Calculated properties

Al4Cu2MoNb (P-4m2) was studied in PBEsol, where its volume equals 14 Å^3/atom. PbSi7 (P3m1) was studied in r2SCAN, where its average DOS within approximately ±0.2 eV of the Fermi level equals 0.141 states/eV per atom.